[HSE06 on r²SCAN geometries] InP (F-43m), interstitial Li at the P core of the 30° Shockley partial, Burgers vector 1/6⟨112⟩, line along ⟨110⟩, glide plane (111), core structure: glide set, with its core atoms paired along the line, one defect per 16.7 Å of line (remark: the same calculation in r2SCAN missed its lab check in Si; only the best place tried, as it's hardly bound or is repelled; includes the potential of a charged line, which depends on the cell): segregation energy to the dislocation for charge state +1, sign chosen so that positive means attraction = -0.05 eV
[r2SCAN] cubic SiC (#216), N_C at the C core of the 90° Shockley partial dislocation, Burgers vector 1/6⟨112⟩, line along ⟨110⟩, glide plane (111), core structure: glide set, with the double-period reconstruction, one defect per 12.3 Å of line (remark: this method missed its lab check in Si): segregation energy to the dislocation with EF at VBM + 0.52 eV, sign chosen so that positive means attraction = 0.46 eV, segregation energy to the dislocation with EF at VBM + 1.72 eV, sign chosen so that positive means attraction = 1.14 eV
[r²SCAN on PBEsol geometries] hexagonal Zr (#194), substitutional Ru on the Zr site at a prismatic ⟨a⟩ edge dislocation, slip vector 1/3⟨11-20⟩, slip plane (1-100), dislocation line parallel to [0001], linear defect density 1 per 10.2 Å (remark: this method missed its lab check in other metals): binding energy to the dislocation (positive = attractive) = 1.52 eV
[RPBE on PBEsol geometries] cubic W (#229), Pt substituting for W at a ⟨100⟩ edge dislocation, ⟨100⟩(011) slip system, dislocation line along ⟨011⟩, one defect every 8.9 Å along the dislocation (remark: the same calculation in r2SCAN missed its lab check): binding energy to the dislocation (positive = attractive) = 1.84 eV
[HSE06 on r²SCAN geometries] cubic GaAs (#216), Ge substituting for As at the Ga core of the full 60° dislocation, Burgers vector 1/2⟨110⟩, line along ⟨110⟩, glide plane (111), core structure: glide set, with a 5/7 ring and a single period, one defect per 16.0 Å of line (remark: the same calculation in r2SCAN missed its lab check in Si; includes the potential of a charged line, which depends on the cell): segregation energy to the dislocation for charge state -1, sign chosen so that positive means attraction = 0.53 eV
[dielectric-dependent r²SCAN hybrid on r²SCAN geometries] cubic Si (#227), substitutional As on the Si site at the core of a vacancy-type Frank partial, Burgers vector 1/3⟨111⟩, line along ⟨110⟩, fault plane (111), core structure: 5/7 ring, with every atom fourfold, one defect per 15.4 Å of line (remark: the same calculation in r2SCAN missed its lab check): segregation energy to the dislocation for charge state +1, sign chosen so that positive means attraction = 0.36 eV
[HSE06 on r²SCAN geometries] AlN (P63mc), interstitial C at the threading mixed (a+c) dislocation, Burgers vector 1/3⟨11-23⟩, line along [0001], glide plane (1-100), lowest core structure found, one defect per 10.0 Å of line (remark: the same calculation in r2SCAN missed its lab check in Si; may not be converged with the cell's size): segregation energy to the dislocation with EF at VBM + 1.35 eV, sign chosen so that positive means attraction = 5.58 eV, segregation energy to the dislocation with EF at VBM + 4.15 eV, sign chosen so that positive means attraction = 6.00 eV
[PBEsol] Nb (Im-3m), Rh on Nb's site at the 1/2⟨111⟩ screw dislocation, Burgers vector 1/2⟨111⟩, line along ⟨111⟩, one defect per 8.5 Å of line (remark: the same calculation in r2SCAN missed its lab check in other metals; only the best place tried, as it's hardly bound or is repelled): binding energy to the dislocation (positive = attractive) = -0.08 eV